the gas-phase dissociation Rh(C5Me5)⁺ → Rh + C5Me5⁺
functional: ωB97M-V//ωB97X-D3(BJ)
remark: not checked against measurements; a ground state's spin is unsure; an atom's spin-orbit lowering may be too small
dissociation energy D_0: 4.31 eV

gas-phase dissociation HfCl(NMe2)⁺ → Hf(NMe2)⁺ + Cl
functional: ωB97M-V//ωB97X-D3(BJ)
remark: not checked against measurements
dissociation energy D_0: 4.49 eV

the gas-phase dissociation Hmmp⁺ → (CH3)2COH⁺ + CH2OMe, parent molecule: 1-methoxy-2-methyl-2-propanol
functional: ωB97M-V//ωB97X-D3(BJ)
remark: not checked against measurements
dissociation energy D_0: 0.84 eV

the gas-phase dissociation BMe2(OH2)⁻ (in loosely held pieces) → BMe2⁻ + H2O
functional: ωB97M-V//ωB97X-D3(BJ)
remark: not checked against measurements
dissociation energy D_0: 0.66 eV

reaction Mo(CO)2(PH3)⁺(g) → Mo(CO)2⁺(g) + PH3(g)
functional: ωB97M-V//ωB97X-D3(BJ)
remark: not checked against measurements; unsure, as CCSD(T) disagrees; a ground state's spin is unsure
dissociation energy D_0: 1.54 eV

gas-phase formation of Cl⁻ and NF2 from the loosely held adduct NF2Cl⁻
functional: ωB97M-V//ωB97X-D3(BJ)
remark: not checked against measurements
dissociation energy D_0: 0.18 eV

cleavage of free MoF4(OH)⁺ into MoF3(OH) and F with the charge retained on the F fragment
functional: ωB97M-V//ωB97X-D3(BJ)
remark: not checked against measurements; a structure keeps a stray imaginary mode
dissociation energy D_0: 12.01 eV

gas-phase dissociation MoCpCl(CO)3⁺ → MoCpCl(CO)2⁺ + CO
functional: ωB97M-V//ωB97X-D3(BJ)
remark: not checked against measurements; far from the other functionals
dissociation energy D_0: 0.83 eV

the gas-phase dissociation Al(iBu)3⁺ → Al(iBu)2 + iBu⁺ (rearranged)
functional: ωB97M-V//ωB97X-D3(BJ)
remark: not checked against measurements
dissociation energy D_0: 1.97 eV

gas-phase reaction SiF(OSiH3)⁻ → Si(OSiH3)⁻ + F
functional: ωB97M-V//ωB97X-D3(BJ)
remark: not checked against measurements
dissociation energy D_0: 6.11 eV

gas-phase dissociation Mo(NtBu)2Br2⁺ → Mo(NtBu)2Br + Br⁺
functional: ωB97M-V//ωB97X-D3(BJ)
remark: not checked against measurements
dissociation energy D_0: 6.96 eV

gas-phase dissociation SiH3(OtBu)⁺ → SiH3⁺ + OtBu
functional: ωB97M-V//ωB97X-D3(BJ)
remark: not checked against measurements
dissociation energy D_0: 3.25 eV

gas-phase dissociation TMCTS⁺ → C3H13O4Si4 (SMILES C[SiH]1O[SiH]O[SiH](C)O[SiH](C)O1) + CH3⁺, parent molecule: 2,4,6,8-tetramethylcyclotetrasiloxane
functional: ωB97M-V//ωB97X-D3(BJ)
remark: not checked against measurements
dissociation energy D_0: 4.50 eV

Br loss from MoCl3Br2⁺ to give MoCl3Br⁺ in the gas phase
functional: ωB97M-V//ωB97X-D3(BJ)
remark: not checked against measurements; a ground state's spin is unsure
dissociation energy D_0: 0.57 eV

the gas-phase dissociation WOF4(OMe2)⁻ → WOF3(OMe2)⁻ (as loosely held pieces) + F
functional: ωB97M-V//ωB97X-D3(BJ)
remark: not checked against measurements; a ground state's spin is unsure
dissociation energy D_0: 5.54 eV

gas-phase reaction MoSF2⁻ → MoF2⁻ + S
functional: ωB97M-V//ωB97X-D3(BJ)
remark: not checked against measurements; a ground state's spin is unsure
dissociation energy D_0: 5.43 eV

gas-phase dissociation Zn(CH2tBu)Cl⁻ → Zn(CH2tBu)⁻ + Cl
functional: ωB97M-V//ωB97X-D3(BJ)
remark: not checked against measurements
dissociation energy D_0: 4.10 eV

reaction GeCl(OH)⁺(g) → GeCl⁺(g) + OH(g)
functional: ωB97M-V//ωB97X-D3(BJ)
remark: not checked against measurements
dissociation energy D_0: 1.75 eV

gas-phase dissociation SeH(OMe)⁺ → Se(OMe) + H⁺
functional: ωB97M-V//ωB97X-D3(BJ)
remark: not checked against measurements
dissociation energy D_0: 7.69 eV

gas-phase dissociation SbMe2(NCO)⁺ → SbMe2⁺ + NCO
functional: ωB97M-V//ωB97X-D3(BJ)
remark: not checked against measurements
dissociation energy D_0: 2.41 eV

gas-phase dissociation CF2BrCF2Br⁺ → CF2Br⁺ + CF2Br, parent molecule: 1,2-dibromotetrafluoroethane
functional: ωB97M-V//ωB97X-D3(BJ)
remark: not checked against measurements
dissociation energy D_0: 1.52 eV

gas-phase dissociation Al(allyl)2⁻ → Al(allyl) + allyl⁻
functional: ωB97M-V//ωB97X-D3(BJ)
remark: not checked against measurements
dissociation energy D_0: 1.89 eV

gas-phase dissociation WCp2H2⁺ → WCp2H⁺ + H
functional: ωB97M-V//ωB97X-D3(BJ)
remark: not checked against measurements
dissociation energy D_0: 2.90 eV

the gas-phase dissociation Me2S2⁻ → CH3SS + CH3⁻, parent molecule: dimethyl disulfide
functional: ωB97M-V//ωB97X-D3(BJ)
remark: not checked against measurements
dissociation energy D_0: 2.54 eV